Nb2WRuO8 (Cmmm) by HSE06 → density of states within about 0.4 eV of the Fermi level 0.159 states/eV per atom
rhombohedral ordered Hf0.375Zr0.625N (R-3m), substitutional titanium on the zirconium site (site 3 of 3), site fraction 1/10 by HSEsol → density of states within about 0.4 eV of the Fermi level 0.272 states/eV per atom
rhombohedral AlZnSrBa (R3m), neutral strontium-site vacancy, 28 atoms per supercell by HSE06 → density of states within about 0.4 eV of the Fermi level 0.805 states/eV per atom
hexagonal InNb4C2O (P-6m2), neutral niobium-site vacancy (6-fold site), 32 atoms per supercell by r2SCAN (remark: doubtful: the average over energy may be far from the value at the Fermi level itself, and can even change the other way) → density of states within about 0.4 eV of the Fermi level 0.384 states/eV per atom
trigonal WMoBaO6 (P312) by r2SCAN → density of states within about 0.4 eV of the Fermi level 0.266 states/eV per atom, spin polarisation near the Fermi level 99.24 %, largest spin moment on one atom 1.572 μB
La6PtSe3S2 (P-1), neutral Pt-on-S antisite, 36-atom cell by PBEsol → density of states within about 0.4 eV of the Fermi level 0.640 states/eV per atom
tetragonal GaCu4Ca2Si3 (P-4m2), neutral copper-site vacancy (site 3 of 3), 30 atoms per supercell by r2SCAN → density of states within about 0.4 eV of the Fermi level 0.372 states/eV per atom
cubic copper(II) sulfide (CuS) (F-43m) by HISS → density of states within about 0.4 eV of the Fermi level 0.614 states/eV per atom
trigonal Al3CoRhRu (P3m1), substitutional cadmium on the aluminum site (next to 6 Al, 3 Co, 2 Rh and 3 Ru), site fraction 1/18 by r2SCAN+rVV10 → density of states within about 0.4 eV of the Fermi level 0.296 states/eV per atom
Pt3GaO8 (R-3m), Ge substituting for Ga, 1 in 4 by rVV10 → density of states within about 0.4 eV of the Fermi level 0.603 states/eV per atom
tetragonal Nb5Se4 (I4/m), substitutional lead on the niobium site (7-fold site), site fraction 1/15 by r2SCAN+SOC → density of states within about 0.4 eV of the Fermi level 0.503 states/eV per atom
hexagonal Pb3ZnZr5 (P6_3/mcm) by HSE12s → density of states within about 0.4 eV of the Fermi level 0.576 states/eV per atom